DFT results

r²SCAN+U gives monoclinic lithium uranium bromide (Li2UBr6) [C2/m] a site moments (U) of 1.97 μB.
r²SCAN predicts that cubic manganese iron nitride Mn<sub>3</sub>FeN [#221] has a states at the Fermi level per eV per atom of its element (Mn 3d) of 0.25, a states at the Fermi level per eV per atom of its element (Fe 3d) of 0.62 and a states at the Fermi level per eV per atom of its element (N 2p) of 0.064.
r²SCAN gives orthorhombic Mo-Ir-Zn compound MoIr<sub>2</sub>Zn<sub>2</sub> [#65] a colour CIELAB (L*) of 82, a colour CIELAB (a*) of 0.00, a colour CIELAB (b*) of 0.00 and a colour CIELAB (C*) of 1.
r²SCAN predicts that Mn4AuZnN2 [Amm2] has a states at Fermi level with spin-orbit coupling of 0.24 per eV per atom.
r²SCAN + SOC predicts that triclinic HZO (HfZrO<sub>4</sub>) [#2] has a valence spin splitting of 0.00 meV, a valence spin splitting coefficient α of 0.00 eV Å, a conduction spin splitting of 0.00 meV and a conduction spin splitting coefficient α of 0.00 eV Å.
r²SCAN predicts that tetragonal Rh-Pt-Au compound RhPt<sub>6</sub>Au [#123] has a site moments (Rh) of 1.25 μB and a site moments (Au) of 0.04 μB.
r²SCAN predicts that tetragonal titanium vanadium gold nitride Ti<sub>2</sub>VAuN [#123] has a mean interband ε2 from 800 to 2500 nm of 25.
r²SCAN predicts that cubic Ti-Pd-Au-Zn compound TiPdAuZn [#216] has a colour CIELAB (L*) of 74, a colour CIELAB (a*) of -5, a colour CIELAB (b*) of 4 and a colour CIELAB (C*) of 7.